We ran DFT-r2SCAN on the (110) facet of CrNi₅Zn₄ [P4/mmm] (3.6 Å film) and found that its ⟨d_NN⟩ is 2.389 Å, its slab thickness d between the centres of the outermost atoms is 2.216 Å and its minimum nearest-neighbour distance is 2.237 Å.

We ran DFT-PBEsol on InGa3AlP4Sb [Pm] and found that its ΔH_mix relative to In₄AlP₄Sb (R3m) and Ga₄AlP₄Sb (R3m) is -0.597 meV/atom.

We ran HSEsol+SOC on the (112̄0) facet of HfTiNbN₃ [P3m1] (4.6 Å film) and found that its work function Φ is 3.47 eV.

We ran r2SCAN+SOC on Ti₄Nb₄Ir [I4/mmm] and found that its electronic density of states near the Fermi level (within about 0.2 eV) is 1.358 states/eV per atom.

We ran DFT-r2SCAN on a (100) film of ScPd7Ge2 (about 8 Å thick (on the ordered crystal's own axes), with Pt for the outermost Pd) and found that its work function Φ is 4.92 eV.

When Si substituting for P (site 4 of 6) in AlB2P3 [P3m1] (1 in 18) is calculated with SevenNet-0 (machine-learned potential), the substitution energy is 1.40 eV.

When Hg2SiGeS2 [Pc] is calculated with PET-OMAD-S (machine-learned potential), the V/N is 21.3 Å³/atom.

When the point defect P_{Te} in Hf₅Te₄ [I4/m] (1 in 12) is calculated with optPBE-vdW, the substitution energy is -0.57 eV.

When GeSi₃C [R3̄m] is calculated with DFT-PBEsol, the electronic density of states near the Fermi level (within about 0.4 eV) is 0.092 states/eV per atom.

When the point defect N_{S} in CaPd₃S₄ [Pm3̄n] (1 in 16) is calculated with DFT-PBEsol (remark: doubtful: the moment doesn't fit the electron count, so bands are partly filled on this k-mesh), the total magnetization of the cell is 0.852 μB and the largest on-site spin moment is 0.392 μB.

We ran MS-PBEl on ThOsSi₃ [I4mm] and found that its electronic density of states near the Fermi level (within about 0.2 eV) is 0.355 states/eV per atom.

When CdHgZn₈S₂Te₈ [Cm] is calculated with PET-OMAD-S (machine-learned potential), the ΔE_f is -0.39 eV atom⁻¹.